First-principles data

We ran r²SCAN on HSE06 geometries on Mg on Hf's site next to Sn on Hf's site in monoclinic HfO2 [P21/c] (charge -1, spin 1/2, about C1 symmetry, nucleus: Sn with 7 O at 2.04 to 2.36 Å, part of the defect, 2.21 Å from the atom with the most spin) (remark: this charge is never the stable one; the isotropic part lacks core polarization) and found that its Fermi contact term of the ¹¹⁹Sn hyperfine interaction is 133 MHz and its A<sub>dip</sub>(¹¹⁹Sn) (A∥ = A<sub>iso</sub> + 2A_dip) is 4.49 MHz.

We ran DD-PBE0 on HSE06 geometries on vanadium (V, which isn't a vacancy) on Sn's site in rutile SnO2 [P42/mnm] (charge 0, spin 1/2, about D2h symmetry, nucleus: Sn with 6 O at 2.05 to 2.08 Å, 3.17 Å from the atom with the most spin, mean of 2 alike) (remark: the isotropic part lacks core polarization) and found that its Fermi contact term of the ¹¹⁹Sn hyperfine interaction is -442 MHz and its A<sub>dip</sub>(¹¹⁹Sn) (A∥ = A<sub>iso</sub> + 2A_dip) is -7.60 MHz.